DFT results

Crystal; Space group; System; Theory; Remark; Result
a free-standing (001) film of 3 cation layers cut from anatase (I41/amd) TiO2; -; bare; r²SCAN+rVV10; this method missed its lab check; interlayer relaxation between cation layers 1 and 2 relative to the bulk (numbered from the surface, averaged over both faces) -2.2 %
reactant complex of the gas-phase oxygen transfer MoCp2 + N2O → MoOCp2 + N2; -; triplet; PW6B95-D3(BJ)//ωB97X-D3(BJ); not checked against measurements; enthalpy minus the summed enthalpies of the isolated reactants, all at 298 K -12.0 kJ mol⁻¹
isolated neutral Cu–Hg atom pair; -; lowest electronic state found, head-on collision, by centre-of-mass energy; scalar-relativistic ωB97M-V; not checked against measurements; "apsis of the collision at 1000 eV 0.666 Å; apsis of the collision at 3000 eV 0.4905 Å"
amorphous InGaZnO4; -; "In atom (neighbours O at 1.99, 2.12 and 2.20 Å; H at 1.81 Å; nearest metal Ga at 3.17 Å; 1.81 Å from the defect) at an O vacancy holding one H (charge +1; as H on metal; the missing O was bonded to 3 In and 1 Zn; nearest metals In at 2.1 Å, In at 2.3 Å, In at 2.4 Å, Zn at 2.4 Å and Zn at 3.0 Å)"; r2SCAN; "not checked against measurements; a learned potential made the glass; without the cell's charged background, about 0.2 eV higher per unit of positive charge; with the core hole its sign may differ"; "initial-state contribution to the In 1s binding energy shift from the average over In atoms in the defect-free film 0.29 eV; initial-state In 1s core-level binding energy shift relative to the same atom in the defect-free structure 0.36 eV"
freestanding (110)-oriented rutile GeO2 (P42/mnm) film 3 cation layers thick; -; bare; r²SCAN+rVV10; not checked against measurements; cation interlayer distance d_1,2, counted from the surface and averaged over the two sides of the slab 3.140 Å
Hf(MeCp)2Me(OMe) adsorbed on amorphous SiO2 with 4.1 F per nm²; -; coverage 0.69 per nm², intact; RPBE-D3//r²SCAN+rVV10; "not checked against measurements; partly dissociated, with a bond stretched by over 18%; one small patch, and a learned potential made the glass; the surface is metastable, as it has a lower form"; adsorption energy E_ads (negative = exothermic) -0.46 eV
hafnium oxide (HfO2); Pca21, No. 29; substitutional fluorine impurity at the oxygen site, charge 0, spin 1/2, on the O site with 3 Hf at a mean 2.10 Å, about C1 symmetry, nucleus: Hf with 7 O at 2.07 to 2.19 Å, 3.3 Å from the atom with the most spin; r²SCAN on HSE06 geometries; "this charge is never the stable one; the electron may be partly the host's own"; Voronoi atomic spin population ρ 0.070 electrons
amorphous InGaZnO_x (In/Ga/Zn molar ratio 2/2/1); -; "In atom (bonded to 6 O and 1 H; to 6 O without the defect; 2.17 Å from the defect) at interstitial H (charge -1; as H on metal; nearest metals In at 2.0 Å, Ga at 2.1 Å, In at 2.2 Å, Ga at 2.6 Å and Ga at 3.0 Å)"; r2SCAN; "such values missed their lab check, which had only other elements; a learned potential made the glass; usually not the lowest form at this charge"; "¹¹⁵In quadrupolar coupling constant C_Q -280 MHz; asymmetry parameter of the nuclear quadrupole interaction 0.78"
Mo(110) (bare) against a-Si3N4 terminated by NH2 at 4.3 per nm² and NH at 4.3 per nm²; -; initial uptake of tetrakis(dimethylamido)molybdenum with no inhibitor, precursor at 10 Pa; transition-state theory on r²SCAN+rVV10 (no better than guessing on published processes); "this method missed its lab check on sticking probabilities; first steps on ideal surfaces, not a film's selectivity; one patch of a glass that a learned potential made; the reference surface relaxed to a lower form; the slab has a lower form; this approach missed its lab check on selectivity; uptake on Mo(110) may be too high"; "log10 of the Mo(110)/Si3N4 uptake rate ratio at 150 °C 5.5; log10 of the Mo(110)/Si3N4 uptake rate ratio at 250 °C 5.7; log10 of the Mo(110)/Si3N4 uptake rate ratio at 350 °C 5.9"
gaseous SbH2Cl⁻; -; doublet, anion of: chlorodihydridoantimony; ωB97X-D3(BJ); -; "charge on the Sb atom from Hirshfeld population analysis (HPA) -0.17 e; Hirshfeld charge q(H) per atom -0.09 e; charge on the Cl atom from Hirshfeld population analysis (HPA) -0.65 e; Hirshfeld spin population on the Sb atom 0.78; Hirshfeld spin population on each H atom 0.02; Hirshfeld spin population on the Cl atom 0.19"
the reaction SiClN(CH3)2* → SiN(CH3)2* + Cl* on Si-terminated CoSi2(111); -; -; optB88-vdW//rev-vdW-DF2; not checked against measurements; reaction energy for separately adsorbed reactants and products 0.45 eV
LaF3 (0001); -; reaction La* + 3 F* + 2 iPrOH(g) → La vacancy + LaF(OiPr)2(g) + 2 HF(g) at a top La atom (originally bonded to 9 F), 1.33 nm² cell; rev-vdW-DF2//r²SCAN+rVV10; r2SCAN+rVV10 missed its lab check on which materials etch; overall reaction energy per removed atom 6.53 eV
an O vacancy near the interface of amorphous SiO2 on amorphous InGaZnO4; -; 6.4 Å into the amorphous InGaZnO4 from interface 1, total charge +2, reaction: H in the O vacancy + H on a nearby anion → the vacancy + H2; r2SCAN; "one path at one site in one model; not checked against measurements"; barrier height for the reverse reaction 0.39 eV
amorphous In-Zn oxide (In:Zn = 1:3); -; "O atom (bonded to 1 In and 2 Zn; 3.56 Å from the defect) at interstitial H (charge -1; as H on metal; nearest metals Zn at 1.7 Å, Zn at 1.7 Å, Zn at 2.9 Å, In at 2.9 Å and Zn at 3.1 Å)"; LAK on r²SCAN geometries; "such values missed their lab check; a learned potential made the glass; usually not the lowest form at this charge"; oxygen-17 quadrupolar coupling C_Q 3.40 MHz
ruthenium (Ru); P63/mmc, No. 194; interstitial H at the I1 stacking fault on (0001); RPBE on r²SCAN geometries; not checked against measurements; minimum segregation energy over the fault sites (E_seg < 0 when bound) -0.077 eV
gas-phase dissociative electron attachment e⁻ + In(hfac) → In + hfac⁻; -; hfac: hexafluoroacetylacetonato; r²SCAN-D4//ωB97X-D3(BJ); not checked against measurements; reaction threshold energy from thermochemistry at 0 K 0.25 eV
thermal ALD of RhSi on Si-terminated MnP-type RhSi(011) (b < a < c) using RhF6 followed by SiCl4 and then H2; -; doses: 10 Pa for 2 s then 100 Pa for 10 s then 100 Pa for 10 s, with 5 s purges; a mean-field microkinetic model on RPBE//rev-vdW-DF2 (worse than guessing on published processes); "this model missed its lab check; saturation is unsure, as dense layers rebuild the surface; etching; that may be false, as this functional puts deposition too far uphill; the amount may depend on the film's assumed reach; etching may be this functional's error"; "net Rh loading per cycle at T = 400 °C -7.5 atoms/nm²; net Si loading per cycle at T = 400 °C -7.5 atoms/nm²"
La-substituted Pbca Hf0.5Zr0.5O2 (antipolar orthorhombic), La/(all cations) = 6.25%, compensating O vacancy site fraction = 1.56%; -; stress-free, one quasi-random Hf15Zr15La2O63 cell; r²SCAN+rVV10; not checked against measurements; "shortest cell edge in the pseudocubic setting 5.041 Å; intermediate pseudocubic lattice constant 5.110 Å; longest pseudocubic axis 5.269 Å"
aluminum nitride (AlN); -; tantalum interstitial, with the pure elements as reservoirs; rev-vdW-DF2 with HSE06 band edges; "a lower state may be missing; an unsure finite-size correction; not checked against measurements"; "defect formation energy E^f for a mid-gap Fermi level 10.11 eV; ground-state defect charge for EF − EV = Eg/2 3 e"
SiO2 on the polar faces of 4H-SiC; -; "O atom (bonded to 2 Si at 1.61 to 1.67 Å with an angle of 118°; 1.7 Å from the defect's centre; 3.0 Å into the amorphous SiO2 from the interface at the Si face (0001) of 4H-SiC) at a Si dangling bond (backed by three O) (charge 0; spin moment 1 μB; 4.6 Å into the amorphous SiO2 from the interface at the Si face (0001) of 4H-SiC) in a stack"; HSE06; one small model of the interface; ground-state IAO charge of O -0.91 e
the gas-phase dissociative ionization e⁻ + WCl2Br → WClBr + Cl⁺ + 2 e⁻; -; -; B2GP-PLYP-D3(BJ)//ωB97X-D3(BJ); "not checked against measurements; a ground state's spin is unsure"; reaction threshold energy from thermochemistry at 0 K 17.39 eV
slab model of the monoclinic Hf0.5Zr0.5O2 (010) surface (P21/c, free-standing, 3 cation layers); -; Hf and Zr in alternate planes, bare; r²SCAN+rVV10; "not checked against measurements; it may have no barrier to the lower form; only metastable; the k-mesh can miss a band edge"; "ionization energy of the surface with the higher vacuum level 7.65 eV; IP (surface with the lower vacuum level) 7.29 eV; EA (higher-vacuum-level surface) 3.59 eV; electron affinity (EA) on the lower-vacuum-level side 3.23 eV; calculated energy band gap (counting any surface states) 4.07 eV"
the gas-phase dissociation Rh(EtCp)(C2H4)2⁻ → Rh(EtCp)(C2H4)⁻ + C2H4; -; -; ωB97M-V//ωB97X-D3(BJ); "not checked against measurements; the ion is at best metastable"; energy of dissociation at 0 K 0.43 eV
interstitial H in amorphous In-Ga-Zn oxide (In:Ga:Zn = 3:1:2); -; 168-atom sample no. 2; HISS; "a learned potential made the glass; the activation energy is too high, to judge by measurements; the highest saddle's energy is only estimated"; percolation threshold energy for long-range hopping above the most stable site, charge state +1 1.42 eV